{"formula": "Fe2Ir", "sg": "I4/mmm", "case": "(110) surface plane", "xc": "r2SCAN meta-GGA", "work function Φ [eV]": 4.91}
{"formula": "Ni2Rh", "sg": "I4/mmm", "case": "double counting: fixed, kelvin: 600", "xc": "r²SCAN+DMFT at 600 K with a fixed double counting", "magnetic-ion contribution to the states at the poorer edge of the DMFT gap (0 if there is no gap or a wide band sets it) [%]": 0.00}